HfCrP in Pnma, (001) surface, 3.7 Å thick; rMS-RPBEl (remark: doubtful: it includes the strain energy of another functional's geometry); γ_surf 2.25 J/m²
AlP3 in R-3m, (10-11) surface, 10.2 Å thick; LDA; VBM depth below vacuum 4.83 eV
ordered Hf0.5Zr0.5N in P-6m2, (11-20) surface, 7.9 Å thick; GGA-PBEsol; γ_surf 2.83 J/m²
SnHg3Se4 in I-42m, In substituting for Sn, 1 in 4; LDA; substitution energy E_sub -0.73 eV
IrB, (11-20) film, about 14 Å thick, with Ru for the outermost Ir; GGA-PBEsol; vacuum work function 4.95 eV
Ba3Ti2MnO9 in P-3m1; PBEsol+DMFT; maximum long-time d-shell magnetic moment in the paramagnetic phase 2.945 μB; largest instantaneous d-shell magnetic moment 3.155 μB
ordered Cd0.6Zn0.1Hg0.3Se0.2Te0.8 in Pm; Stillinger-Weber (force field); modulus of rigidity (Hill average) 19.64 GPa; polycrystalline Young's modulus (Hill) 51.51 GPa; highest Γ-point phonon frequency of the simulation cell 255.7 cm^-1; mixing energy relative to Cd3Hg2SeTe4 and Cd3Zn2SeTe4 in the R3m structure 0.506 meV per atom; VRH Poisson's ratio 0.311; longitudinal acoustic velocity (polycrystalline average) 3.312 km s⁻¹
ordered TiPtGe0.25Si0.75 in I-42m, Sb(Si) center (site 2 of 2), sublattice concentration 1/6; WC (remark: doubtful: it includes the strain energy of another functional's geometry); substitution energy E_sub 1.46 eV
YPdBC, (100)-oriented film, thickness ≈ 9 Å, indices referred to the ordered cell, Rh substituted for the outermost Pd; HSE; electronic DOS in a window of about ±0.2 eV centered on the Fermi energy 0.194 states/eV per atom
SrLaCuTe3 in P21/m, (010) surface, 8.7 Å thick; r²SCAN; VBM depth below vacuum 4.74 eV
ordered Zr0.2Ti0.8 in C2/m, W(Ti) center, sublattice concentration 1/24; r²SCAN+SOC; electronic DOS in a window of about ±0.4 eV centered on the Fermi energy 1.445 states/eV per atom
PdCu6 in R-3m, Pt(Cu) center (site 3 of 3), sublattice concentration 1/24; LDA; electronic DOS in a window of about ±0.4 eV centered on the Fermi energy 0.320 states/eV per atom
SrTiNiAs2 in I-4m2, (100) surface, 3.9 Å thick; HSEsol; conduction band minimum below the vacuum level 3.00 eV
Sc2Cr2CSi2 in C2/m, (100) surface, 8.5 Å thick; GGA-PBEsol; calculated bandgap energy 0.00 eV
BaScAuS3 in P21/m, (010) surface, 9.8 Å thick; N12; calculated bandgap energy 1.10 eV
MnAlSi in I4mm, (110) surface, 8.5 Å thick; GGA-PBEsol; vacuum work function 4.50 eV
ordered PbSe0.8Te0.2 in Immm; GGA-PBEsol; formation energy from the elements -0.50 eV atom⁻¹
As2SSe2 in C2/m, Sb(Se) center (3-fold site), sublattice concentration 1/12; HSE06+D3(BJ) (remark: doubtful: it includes the strain energy of another functional's geometry); substitution energy E_sub 1.20 eV
Pd2P in Cmc21; HSE; electronic DOS in a window of about ±0.4 eV centered on the Fermi energy 0.242 states/eV per atom
RhAuIn4 in P4/mmm, (101) surface, 7.4 Å thick; BLYP (remark: doubtful: it includes the strain energy of another functional's geometry); γ_surf 0.35 J/m²
MoCoRhCu in I-4m2; GGA-PBEsol (remark: doubtful: it relaxed to a cell whose proportions differ from the given one's by over 8%); volume 12.5 Å³/atom
RbLiSe in P4/nmm, (100) surface, 16.0 Å thick; HSE; calculated bandgap energy 2.97 eV
PtAu2 in P-3m1, (10-11) surface, 11.6 Å thick; TM (remark: doubtful: it includes the strain energy of another functional's geometry); γ_surf 1.83 J/m²
TiV2Mo, (110)-oriented film, roughly 9 Å in thickness, outermost Ti sites occupied by Zr; HSE; vacuum work function 4.29 eV